First-principles data

Compound & Functional & Change in zero-point vibrational energy (ZPVE) upon adsorption [eV] & Bader charge on the adsorbate (net) [e] & Adsorption-induced work function change at a coverage of one adsorbate per 1.01 nm² [eV] & Highest adsorbate normal-mode frequency (harmonic approximation) [cm^-1] \\
\hline
RhF$_{5}$ adsorbate on the Al/Rh-terminated RhAl(110) facet & rev-vdW-DF2 & -0.03 & -2.69 & 1.57 & 545 \\